Simulation summary

formula	symmetry	system	method	remark	E_form [eV per atom]
PtIn2SnO6	R3, No. 146	-	DFT (r2SCAN)	-	-1.28
LiC2S2	C2/m, No. 12	-	MACE-MPA-0 (machine-learned potential)	doubtful: it relaxed to a cell whose proportions differ from the given one's by over 8%	-0.17
Mg3Hg4Se7	R3m, No. 160	R3m order with 14% unlike pairs	r²SCAN+D3(BJ)	-	-0.75
TiCu2Al4	R-3m	-	DFT-PBEsol	-	-0.28
B6P5Sb	Cm, No. 8	-	PET-OMAD-S (machine-learned potential)	-	-0.24
Ir3Pd5	Cmmm, No. 65	-	DFT-PBEsol	-	0.13
K2Se5	C2/m	-	DFT (r2SCAN)	-	-0.69
BaLaBS4	C2/m, No. 12	-	hybrid DFT (HSE06)	-	-1.74
Mo2WTe6	C2/m, No. 12	-	r²SCAN+rVV10	-	-0.08
La4Ni8AgAuSb6	I-42m	-	SevenNet-0 (machine-learned potential)	-	-0.63
FeCo3Ni3	I4mm, No. 107	-	DFT-PBEsol	-	-0.01
Pd12AuIn3	P4/mmm, No. 123	-	DFT (r2SCAN)	-	-0.38
SnGeSe4	P-42c, No. 112	-	SevenNet-l3i5 (machine-learned potential)	-	-0.28
RuCuAl2	Imm2, No. 44	-	MACE-MPA-0 (machine-learned potential)	-	-0.34
Sc4AsTe4	I4/m	-	revTPSS	doubtful: it includes the strain energy of another functional's geometry	-1.26
Ni5AuIn2	I4/mmm, No. 139	-	DFT-PBEsol	-	-0.06
Re3SSe5	Cm, No. 8	-	r²SCAN-L	doubtful: it includes the strain energy of another functional's geometry	-0.25
MgCdPt3Si	R3m, No. 160	-	DFT (r2SCAN)	-	-0.70
Ta2MoO6	P-31m	-	RPA@r²SCAN	-	-2.42
Ti5Te4	I4/m, No. 87	-	MACE-MPA-0 (machine-learned potential)	-	-0.71
K2NaUCl6	Fm-3m, No. 225	-	SevenNet-0 (machine-learned potential)	-	-1.89
TiTaNi2Al4	Pmm2, No. 25	-	DFT (r2SCAN)	-	-0.34
MnNiP	P4/nmm, No. 129	-	WC	-	-0.57
Cu3FeSe2S2	Cmm2, No. 35	-	WC	doubtful: it includes the strain energy of another functional's geometry	-0.25
V4Ga2GeC	P-3m1	-	DFT-PBEsol	-	-0.34
Si5GeSn4	R3m, No. 160	-	PET-MAD-S 1.6 (machine-learned potential)	-	0.12
Ta2RhPt	Cmmm, No. 65	-	rev-vdW-DF2	-	-0.57
Cu2SiTe3	Cm	Cm order	DFT (r2SCAN)	-	-0.04
BiAlCl6	R-3, No. 148	-	SevenNet-0 (machine-learned potential)	-	-1.26
YMn2Ga2	P4/nmm, No. 129	-	SevenNet-0 (machine-learned potential)	-	-0.19
C6Al2Cl10N2Te4	P-1	-	rVV10	-	-0.55
Ag8CuSn3	P3m1	-	r²SCAN+SOC	-	0.17